## low-density a-InGaZnO4 (ρ = 5.24 g/cm³), Ga atom (bonded to 4 O; 2.39 Å from the defect) at an O vacancy holding two H (charge +2; as one H on metal and a hydroxyl; the missing O was bonded to 2 In and 2 Zn; nearest metals Zn at 1.9 Å, Zn at 2.0 Å, In at 2.3 Å, In at 2.7 Å and Ga at 3.5 Å)
LAK on r2SCAN geometries results
remark: such values missed their lab check; a learned potential made the glass
gallium-71 quadrupolar coupling C_Q: 13.2 MHz